DFT results

Calculations on the reaction Si-H* + MnCp2 → Si-Mn(C5H5)* + CpH (ligand exchange on a hydrogen-ended surface) on H-covered Si(100)-(2×1) at 1 ML (one H per dimer atom) (1.18 nm² surface cell) with RPBE//r²SCAN+rVV10 (remark: not checked against measurements; a higher saddle may lie on the way; a spin crossing wasn't calculated; its electronic state is in doubt; the path was followed in a higher electronic state; the saddle covers only a later part of the step; the saddle covers only part of the step) yield an Ea,rev (from adsorbed products) of 1.12 eV.

With r²SCAN+rVV10, we obtain for the etch step (*Ge)GeCl3 → *GeCl + GeCl2(g) (GeCl2 leaving; once the site has reacted with 2 HCl) on Ge(100)-2×1 with the dangling bond of every dimer atom saturated by one H (1.28 nm² surface cell) (remark: this method missed its lab check on barriers; may include the relief of strain in an etched pit) an Ea,rev (from adsorbed products) of 0.30 eV.

Calculations on the etch step (*O)3Si(OH) + HF(g) + H2O(g) → (*O)2SiF(OH) + *OH + H2O(g) (HF breaking the Si-O back bond, with H2O as the proton's relay) on amorphous SiO2 with 2.1 OSiMe3 and 2.1 OH per nm² (at the Si that starts bonded to O at 1.60, O at 1.61, O at 1.62 and O at 1.65 Å, whose 1.61 Å bond breaks, 1.45 nm² cell) with HSE06-D3(BJ)//r²SCAN+rVV10 with a ωB97M-V cluster correction (remark: r2SCAN+rVV10 missed its lab check on barriers; a higher saddle may lie on the way; a lower path may exist; one patch of a glass that a learned potential made; one site of one small amorphous model; the product is barely a minimum) yield an Ea,rev (from adsorbed products) of 0.03 eV.